First-principles data

Within HSE06 on r2SCAN geometries, an O atom (bonded to 4 In at 2.06 to 2.42 Å) in a-InGaZnO₄ (low density, 5.53 g/cc) (quenched sample no. 4, free of defects) (remark: such values missed their lab check; a learned potential made the glass) is found to have an electric quadrupole coupling constant C_Q of the O-17 nucleus of 3.65 MHz.